When hexagonal intermetallic Sc2Ni3Be (space group P6_3/mmc, No. 194) is calculated with r²SCAN, the formation energy from the elements is -0.48 eV atom⁻¹. When cubic Zn2Ge3O8 (space group P4_332, No. 212) is calculated with r²SCAN, the lattice thermal conductivity along the a axis at 300 K from the Boltzmann transport equation with r2SCAN is 10.96 W m-1 K-1, the b-axis lattice thermal conductivity at 300 K from the Boltzmann transport equation with r2SCAN is 10.96 W m-1 K-1, the lattice thermal conductivity κ_L in the c direction at 300 K from the phonon BTE with the r2SCAN functional is 10.96 W m-1 K-1, the Λ_50 at 300 K (phonon BTE, r2SCAN) is 145.6 nm, the κ_L (avg., isotopically pure, 300 K, r2SCAN-BTE) is 11.09 W m-1 K-1 and the fractional four-phonon contribution to the inverse lifetime of heat-carrying phonons at 300 K from Boltzmann transport theory at the r2SCAN level is 3.1 %. When cubic copper titanium telluride (Cu3TiTe4) (space group P-43m, No. 215) (wavelength: 633, thickness: 10) is calculated with GGA-PBEsol, the average 400–700 nm optical absorption per particle volume for a small spherical nanoparticle in water is 13.2 μm² per μm³, the average 700–1350 nm optical absorption per particle volume for a small spherical nanoparticle in water is 3.07 μm² per μm³ and the average interband ε_2 from 800 to 2500 nm is 3.6. We ran r²SCAN on monoclinic zinc ruthenium oxide (ZnRuO4) (space group P2/c, No. 13) and found that its crystal density is 6.01 g cm⁻³, its decomposition energy (negative if stable) is 45 meV atom⁻¹ and its energy of cohesion is 4.31 eV atom⁻¹.